| Compound | Symmetry | System | Method | Remark | Formation energy E_f [eV] |
|---|---|---|---|---|---|
| ScPd5In2 | I4/mmm | neutral N interstitial, 32-atom cell, from the pure elements | DFT-LDA | doubtful: it includes the strain energy of another functional's geometry | -0.24 |